At the TASK level, an O vacancy with added N near the interface of orthorhombic Hf0.5Zr0.5O2(100) on amorphous SiO2 (0.3 Å into the orthorhombic Hf0.5Zr0.5O2 from interface 1) (remark: one site in one model; the passivant doesn't stay bonded at the defect; includes a wider rearrangement of the stack; its depth differs with its charge; the same calculation in HSE06 missed its lab check) shows a (+5/+3) charge transition level above the VBM of orthorhombic Hf<sub>0.5</sub>Zr<sub>0.5</sub>O<sub>2</sub> of 1.09 eV. According to HSE06, an O vacancy with added F near the interface of orthorhombic Hf0.5Zr0.5O2(100) on amorphous Al2O3 (0.0 Å into the amorphous Al2O3 from interface 1) (remark: one site in one model; a metastable level; the glass itself may hold the carrier; this method missed its lab check) has a (+1/0) charge transition level above the VBM of orthorhombic Hf<sub>0.5</sub>Zr<sub>0.5</sub>O<sub>2</sub> of 5.30 eV and a (0/-1) charge transition level above the VBM of orthorhombic Hf<sub>0.5</sub>Zr<sub>0.5</sub>O<sub>2</sub> of 5.27 eV.